Calculated properties

HfO₂ (monoclinic, (001) orientation) on SiO₂ (amorphous), O vacancy with added 2 F (charge 0; 0.1 Å into the amorphous SiO2 from the interface; nearest its centre are F at 1.1 Å, F at 1.4 Å and Si at 2.0 Å) in a stack | PBEsol on HSE06 geometries (remark: atoms' shifts narrowly missed their lab check; one small model of the interface; atoms move off their sites) | defect-induced initial-state Hf 4f CLS of a single atom at 4.5 Å from the centre of the defect 0.04 eV